According to vdW-DF-cx, RbVBr6 (F-43m) (+4.5% uniaxial strain along [001], other dimensions held) (remark: doubtful: the gap is so narrow that the bands may be crossed or inverted) has a calculated band gap of 0.11 eV.
At the r2SCAN level, the chromium tantalum zirconium carbide Cr2TaZrC4 (P2/m, no. 10) (remark: not the ground state) shows a volume of 10.6 Å³ per atom.
According to HSEsol, the scandium telluride Sc2Te3 (Fddd, no. 70) has a calculated band gap of 0.34 eV.
According to PET-OMat-S (machine-learned potential), the calcium iridium nickel phosphide Ca2IrNi3P4 (P-4m2, no. 115) has a volume of 14.9 Å³ per atom.
At the r2SCAN level, ordered PbS0.5Te0.5 (R3m, no. 160) shows a lattice constant a of 4.423 Å, a lattice constant c of 86.48 Å, a density of 7.808 g/cm³, a mean distance to the nearest neighbour of 3.087 Å, a shortest distance from Te to its first shell of neighbours of 3.229 Å and a longest distance from Te to its first shell of neighbours of 3.237 Å.
At the HSE06 level, Hg2PbSiAs4 (I-42m) (remark: doubtful: it includes the strain energy of another functional's geometry) shows a formation energy of 0.03 eV per atom.
At the MACE-MPA-0 (machine-learned potential) level, the titanium molybdenum palladium silicide TiMoPdSi3 (Amm2, no. 38) shows a formation energy of -0.37 eV per atom.
At the PBEsol level, the barium scandium tantalum oxide Ba2ScTaO6 (P4/mmm, no. 123) (-0.5% uniaxial strain along [001]) (remark: doubtful) shows a mean electronic relative permittivity of 5.175 and a long-wavelength refractive index (mean over directions) of 2.275.
According to PET-OMat-S (machine-learned potential), the potassium tin hydride KSnH (P2_1/m, no. 11) (remark: without LO-TO splitting) has a highest zone-center phonon of 1411 cm⁻¹.
At the rMS-RPBEl level, the lutetium scandium antimonide Lu3ScSb4 (Pm-3m, no. 221) (+3% uniaxial strain along [111], other dimensions held) shows a uniaxial stress, positive in tension of 2.884 GPa.
According to PBEsol, Mn4CuAgGa2 intermetallic (Pm, no. 6) has a formation energy of 0.00 eV per atom.
At the HSE06 level, CdHgZnS3 (P3m1) shows a calculated band gap of 1.28 eV.
At the PBEsol level, Hf2CN4 (P-3m1) (+2% biaxial strain in the (0001) plane) shows a calculated smallest direct gap of 2.448 eV.
According to PBEsol+D3(BJ), Zn2Sn2SiO8 (C2/m, no. 12) (on the lattice of Cd2Sn2SiO8) has a calculated band gap of 1.12 eV.
At the r2SCAN level, the iron aluminum germanide Fe5Al4Ge (P4/mmm, no. 123) (remark: doubtful) shows a formation energy of -0.08 eV per atom.
At the r2SCAN level, Ti3Co2Ni intermetallic (C2/c, no. 15) (-1.5% uniaxial strain along [001]) shows a volume of 13.2 Å³ per atom.
At the r2SCAN level, the scandium indium nitride Sc4In3N7 (I4/mmm, no. 139) (+1% biaxial strain in the (001) plane) shows a lattice constant a of 3.268 Å, a lattice constant c of 31.88 Å, a density of 6.072 g/cm³, a mean distance to the nearest neighbour of 2.240 Å, a shortest distance from Sc to its first shell of neighbours of 2.197 Å and a longest distance from Sc to its first shell of neighbours of 2.311 Å.
At the PET-OMAD-S (machine-learned potential) level, Al3B3Sb4As2 (P3m1) (-0.8% biaxial strain in the (0001) plane) shows a volume of 21.1 Å³ per atom.
According to PBEsol, Ni2CoCuSn4 intermetallic (P-3m1, no. 164) (on the lattice of Ni2AuCuSn4) has a density of states within about 0.2 eV of the Fermi level of 0.676 states/eV per atom.
At the GW (G₀W₀@HSE06) level, SrLa2SnO6 (R-3) shows a calculated band gap of 5.88 eV.
At the r2SCAN level, the tin indium oxide Sn3InO (Cmcm, no. 63) shows a volume of 22.6 Å³ per atom.
At the PBEsol level, the potassium calcium tantalum oxide K2CaTa2O7 (I4/mmm, no. 139) shows a calculated smallest direct gap of 2.436 eV.
According to LAK, the nickel silver tin antimonide Ni3AgSn2Sb (Cm, no. 8) (at 12 GPa) has a density of states within about 0.2 eV of the Fermi level of 0.354 states/eV per atom.
According to HISS, CoNi4Cu3 intermetallic (P2/m, no. 10) (+1% biaxial strain in the (001) plane) has a calculated band gap of 0.00 eV.
According to LDA, the hafnium bismuth arsenide Hf2BiAs (R-3m, no. 166) has a volume of 21.6 Å³ per atom.
At the PBEsol level, the magnesium cobalt silicide Mg2Co2Si (P4/mbm, no. 127) shows a formation energy of -0.24 eV per atom.
According to MACE-MPA-0 (machine-learned potential), the calcium titanium chloride CaTiCl5 (C2/c, no. 15) has a volume of 27.1 Å³ per atom.
According to HSE06, the lead tin selenide Pb5SnSe6 (P-3m1, no. 164) (+2% uniaxial strain along [0001]) has a volume of 29.2 Å³ per atom.
According to PBEsol, RbInI4O12 (C2) (+1% biaxial strain in the (001) plane, other dimensions held) has a calculated band gap of 3.04 eV.
At the r2SCAN level, Hf2Ti2In (Pmmm) (+2% biaxial strain in the (001) plane, other dimensions held) shows a calculated band gap of 0.00 eV.
At the HSE06 level, Fe4ZnGa3 (R-3m) (-2.4% uniaxial strain along [1-100], other dimensions held) shows a magnetic moment of 1.24 μB per atom.
At the r2SCAN level, FeGe2 (I4/mcm) (+3% shear strain between [110] and [001]) shows a magnetic moment of 0.56 μB per atom.